* RuOF$_{4}$ on H-precovered Ru(0001) (11.8 H/nm²), 1.02 nm² cell: r²SCAN+rVV10//rev-vdW-DF2 (remark: the same calculation in rev-vdW-DF2 missed its lab check on clean surfaces) E$_{ads}$ (negative if bound) -3.66 eV, coverage-induced change in adsorption energy from the clean surface (positive if weaker) 1.74 eV
* a single Cu adatom on monolayer h-BN under 1.5% of biaxial tension: transition-state theory on rev-vdW-DF2 with r²SCAN+rVV10's prefactor (remark: the same calculation in r2SCAN+rVV10 missed its lab check on barriers) per-path rate constant for hopping in the lowest-barrier direction at 25 °C 4.9e+10 s⁻¹